Calculations on a Ga atom (with a share of the trapped electrons; neighbours O at 1.91, 1.94, 2.05 and 2.14 Å; nearest metal In at 2.64 Å; 1.76 Å from the defect) at an O vacancy (charge 0; the missing O was bonded to 1 In and 2 Ga; nearest metals In at 1.5 Å, Ga at 1.8 Å, Ga at 2.5 Å, Ga at 3.4 Å and Ga at 3.7 Å) in a-InGaO (In:Ga = 1:5) with r²SCAN (remark: such values missed their lab check; a learned potential made the glass) yield a quadrupole coupling C_Q of ⁷¹Ga of 23.2 MHz and a field-gradient asymmetry η of 0.43. With r²SCAN, we obtain for a Ga atom (bonded to 5 O; 2.43 Å from the defect) at an O vacancy holding one H (charge +1; as H on metal; the missing O was bonded to 2 Ga and 1 Zn; nearest metals Ga at 1.9 Å, Zn at 1.9 Å, Ga at 2.4 Å, Ga at 2.4 Å and Ga at 3.4 Å) in amorphous In-Ga-Zn oxide (In:Ga:Zn = 2:1:1) (remark: such values missed their lab check; a learned potential made the glass; the sign means little, as η is near 1) a quadrupole coupling C_Q of ⁷¹Ga of -9.9 MHz and a field-gradient asymmetry η of 0.95. With r²SCAN, we obtain for a Ga atom (bonded to 4 O; 2.65 Å from the defect) at an O vacancy (charge +2; the missing O was bonded to 2 Ga and 1 Zn; nearest metals Zn at 1.7 Å, Ga at 2.6 Å, Ga at 2.8 Å, Ga at 3.6 Å and Ga at 3.7 Å) in amorphous InGaZnO4 with a low mass density of 5.24 g cm⁻³ (remark: such values missed their lab check; a learned potential made the glass; includes a lasting rearrangement of the glass) a quadrupole coupling C_Q of ⁷¹Ga of 24.9 MHz and a field-gradient asymmetry η of 0.32. With r²SCAN, we obtain for a Ga atom (bonded to 4 O; 3.87 Å from the defect) at an O vacancy holding one H (charge -1; as H on metal; the missing O was bonded to 3 Ga; nearest metals Ga at 1.4 Å, In at 2.1 Å, Zn at 2.4 Å, Ga at 3.3 Å and Ga at 3.4 Å) in amorphous In-Ga-Zn oxide (In:Ga:Zn = 1:3:2) (remark: such values missed their lab check; a learned potential made the glass; metals trap two of the electrons, and in HSE06 such forms are almost never as stable as charge +1) a quadrupole coupling C_Q of ⁷¹Ga of 10.9 MHz and a field-gradient asymmetry η of 0.71. Calculations on a Ga atom (bonded to 4 O; 2.60 Å from the defect) at interstitial H (charge -1; as H on metal; nearest metals In at 1.7 Å, Ga at 2.5 Å, Ga at 2.6 Å, Zn at 3.2 Å and Ga at 3.3 Å) in amorphous In-Ga-Zn oxide (In:Ga:Zn = 2:2:1) with LAK on r2SCAN geometries (remark: such values missed their lab check; a learned potential made the glass; usually not the lowest form at this charge; includes a lasting rearrangement of the glass) yield a quadrupole coupling C_Q of ⁷¹Ga of 17.4 MHz. With LAK on r2SCAN geometries, we obtain for a Ga atom (bonded to 4 O at 1.82 to 1.88 Å) (the 3rd highest in coupling of 3 such) in Ga2O3 (amorphous) (melt-quench model no. 4, without defects) (remark: such values missed their lab check; a learned potential made the glass) a quadrupole coupling C_Q of ⁷¹Ga of -14.9 MHz. Calculations on a Ga atom (bonded to 4 O at 1.82 to 1.86 Å) in amorphous Ga-Zn oxide (Ga:Zn = 1:2) (defect-free, quenched sample 2) with LAK on r2SCAN geometries (remark: such values missed their lab check; a learned potential made the glass) yield a quadrupole coupling C_Q of ⁷¹Ga of 7.6 MHz. Calculations on a Ga atom (bonded to 4 O; 3.61 Å from the defect) at an O vacancy holding two H (charge 0; as two H on metals; the missing O was bonded to 1 In and 3 Zn; nearest metals Zn at 1.8 Å, In at 2.1 Å, Zn at 2.1 Å, Zn at 2.6 Å and Zn at 3.5 Å) in non-crystalline In–Ga–Zn oxide with [In]:[Ga]:[Zn] = 1:1:2 with r²SCAN (remark: such values missed their lab check; a learned potential made the glass) yield a quadrupole coupling C_Q of ⁷¹Ga of -15.0 MHz and a field-gradient asymmetry η of 0.54. With HSE06 on r2SCAN geometries, we obtain for a Ga atom (bonded to 4 O; 3.69 Å from the defect) at an O vacancy holding two H (charge 0; as two H on metals; the missing O was bonded to 3 Ga; nearest metals Ga at 1.6 Å, Ga at 2.0 Å, Ga at 2.1 Å, Ga at 3.5 Å and Ga at 3.5 Å) in a-GaZnO (Ga:Zn = 5:1) (remark: such values missed their lab check; a learned potential made the glass) a quadrupole coupling C_Q of ⁷¹Ga of 28.4 MHz. With LAK on r2SCAN geometries, we obtain for a Ga atom (bonded to 4 O; 3.15 Å from the defect) at interstitial H (charge -1; as H on metal; nearest metals Zn at 1.6 Å, Ga at 2.6 Å, Ga at 2.7 Å, Ga at 3.1 Å and Ga at 3.1 Å) in non-crystalline In–Ga–Zn oxide with [In]:[Ga]:[Zn] = 2:3:1 (remark: such values missed their lab check; a learned potential made the glass; usually not the lowest form at this charge) a quadrupole coupling C_Q of ⁷¹Ga of -18.8 MHz. With LAK on r2SCAN geometries, we obtain for a Ga atom (bonded to 5 O at 1.87 to 2.06 Å) in non-crystalline In–Ga–Zn oxide with [In]:[Ga]:[Zn] = 1:3:6 (melt-quench model no. 4, without defects) (remark: such values missed their lab check; a learned potential made the glass) a quadrupole coupling C_Q of ⁷¹Ga of 15.5 MHz. Calculations on a Ga atom (bonded to 4 O at 1.80 to 1.89 Å) in non-crystalline In–Ga–Zn oxide with [In]:[Ga]:[Zn] = 1:1:4 (melt-quench model no. 3, without defects) with r2SCAN with semicore states (remark: such values missed their lab check; a learned potential made the glass) yield a quadrupole coupling C_Q of ⁷¹Ga of 11.4 MHz. With LAK on r2SCAN geometries, we obtain for a Ga atom (bonded to 4 O; 3.52 Å from the defect) at interstitial H (charge +1; as a hydroxyl; nearest metals In at 2.6 Å, Ga at 2.8 Å, In at 2.8 Å, Ga at 3.0 Å and Ga at 3.0 Å) in amorphous In-Ga oxide (In:Ga = 1:1) (remark: such values missed their lab check; a learned potential made the glass) a quadrupole coupling C_Q of ⁷¹Ga of 18.1 MHz. With r²SCAN, we obtain for a Ga atom (bonded to 5 O; 3.87 Å from the defect) at interstitial H (charge -1; as a hydroxyl; nearest metals In at 2.7 Å, In at 2.7 Å, In at 3.0 Å, In at 3.3 Å and In at 3.5 Å) in non-crystalline In–Ga–Zn oxide with [In]:[Ga]:[Zn] = 3:1:1 (remark: such values missed their lab check; a learned potential made the glass; it may ionize in a larger cell; metals trap two of the electrons, and in HSE06 such forms are almost never as stable as charge +1) a quadrupole coupling C_Q of ⁷¹Ga of 6.7 MHz and a field-gradient asymmetry η of 0.27. With r²SCAN, we obtain for a Ga atom (neighbours O at 1.81, 1.81, 1.83 and 1.88 Å; nearest metal Zn at 2.93 Å; 2.37 Å from the defect) at interstitial H (charge +1; as a hydroxyl; nearest metals Ga at 2.4 Å, Ga at 2.5 Å, Ga at 2.5 Å, Zn at 2.6 Å and Zn at 2.7 Å) in amorphous Ga-Zn oxide (Ga:Zn = 1:1) (remark: such values missed their lab check; a learned potential made the glass) a quadrupole coupling C_Q of ⁷¹Ga of 15.5 MHz and a field-gradient asymmetry η of 0.74. With r2SCAN with semicore states, we obtain for a Ga atom (bonded to 4 O at 1.82 to 1.84 Å) in amorphous In-Ga oxide (In:Ga = 3:1) (defect-free, quenched sample 3) (remark: such values missed their lab check; a learned potential made the glass) a quadrupole coupling C_Q of ⁷¹Ga of 15.4 MHz. With HSE06 on r2SCAN geometries, we obtain for a Ga atom (bonded to 5 O at 1.88 to 2.12 Å) in non-crystalline In–Ga–Zn oxide with [In]:[Ga]:[Zn] = 1:2:1 (melt-quench model no. 1, without defects) (remark: such values missed their lab check; a learned potential made the glass) a quadrupole coupling C_Q of ⁷¹Ga of 13.0 MHz. Calculations on a Ga atom (neighbours O at 1.81, 1.83 and 1.88 Å; H at 1.66 Å; nearest metal Ga at 3.04 Å; 1.66 Å from the defect) at an O vacancy holding one H (charge +1; as H on metal; the missing O was bonded to 2 In and 1 Ga; nearest metals Ga at 1.9 Å, In at 2.2 Å, In at 2.4 Å, Ga at 3.0 Å and Ga at 3.4 Å) in a-InGaO (In:Ga = 1:2) with HSE06 on r2SCAN geometries (remark: such values missed their lab check; a learned potential made the glass) yield a quadrupole coupling C_Q of ⁷¹Ga of 21.1 MHz and a field-gradient asymmetry η of 0.51. Calculations on a Ga atom (bonded to 4 O; 3.89 Å from the defect) at interstitial H (charge -1; as a hydroxyl; nearest metals Ga at 2.4 Å, In at 2.6 Å, In at 2.7 Å, Zn at 3.3 Å and In at 3.6 Å) in non-crystalline In–Ga–Zn oxide with [In]:[Ga]:[Zn] = 3:1:2 with LAK on r2SCAN geometries (remark: such values missed their lab check; a learned potential made the glass; it may ionize in a larger cell; metals trap two of the electrons, and in HSE06 such forms are almost never as stable as charge +1) yield a quadrupole coupling C_Q of ⁷¹Ga of 11.5 MHz. With HSE06 on r2SCAN geometries, we obtain for a Ga atom (bonded to 4 O; 2.62 Å from the defect) at interstitial H (charge +1; as a hydroxyl; nearest metals Zn at 2.4 Å, In at 2.6 Å, Ga at 2.6 Å, In at 2.7 Å and In at 2.8 Å) in non-crystalline In–Ga–Zn oxide with [In]:[Ga]:[Zn] = 10:1:1 (remark: such values missed their lab check; a learned potential made the glass) a quadrupole coupling C_Q of ⁷¹Ga of 12.2 MHz. With LAK on r2SCAN geometries, we obtain for a Ga atom (bonded to 5 O at 1.85 to 2.00 Å) in non-crystalline In–Ga–Zn oxide with [In]:[Ga]:[Zn] = 3:2:1 (melt-quench model no. 2, without defects) (remark: such values missed their lab check; a learned potential made the glass) a quadrupole coupling C_Q of ⁷¹Ga of 17.8 MHz.